Simulation summary

Task: estimate the rev-vdW-DF2 result for the surface step Ir(hfac)* + H* → Ir* + Hhfac* on Ir(111) (Hhfac: hexafluoroacetylacetone (enol), hfac: hexafluoroacetylacetonate) (remark: this method missed its lab check; only an estimate, as no saddle converged).
Answer: Ea relative to separately adsorbed reactants 1.36 eV